DFT results

compound & space group & functional & remark & enthalpy of mixing ΔH$_{mix}$ from the R3 end members Li$_2$TaNbO$_6$ and Na$_2$TaNbO$_6$ [meV/atom] \\
\hline
ordered Na$_{0.5}$Li$_{0.5}$Ta$_{0.5}$Nb$_{0.5}$O$_3$ & No. 146 & PBE & doubtful: it includes the strain energy of another functional's geometry & 16.41 \\